First-principles data

crystal	space group	case	theory	remark	result	experiment
(100) bct elemental tin surface	I4/mmm	10.9 Å thin film	PBE+SOC	doubtful: it includes the strain energy of another functional's geometry	surface energy 0.39 J/m2	Sn (I41/amd): mean surface energy 0.673 J/m² (at melting point, in vacuum, zero creep)
ordered Sn0.75Ge0.25O2	Immm	-	HSE06@PBE	-	calculated widest gap near the Fermi level 2.334 eV; calculated gap between filled and empty levels 2.334 eV	-
(100) Te5Se surface	C2	17.6 Å thin film	DFT (LDA)	-	calculated band gap 0.38 eV	-
BaAgAs	P63/mmc	(11-20) surface, 4.6 Å film	DFT (r2SCAN)	-	mean distance to the nearest neighbour 2.778 Å; distance between the film's outermost nuclei 2.177 Å; shortest distance between two atoms 2.531 Å	-